crystal  symmetry  functional  remark  E$_f$ [eV per atom]
LiSr2NS  P4/mmm  LDA  -  -1.50
WP4  C2/m  rSCAN  doubtful: it includes the strain energy of another functional's geometry  -0.23
NaTlTe$_2$  R-3m, No. 166  r2SCAN  -  -0.45
MgScNi$_4$  F-43m, No. 216  HSE06  -  -0.33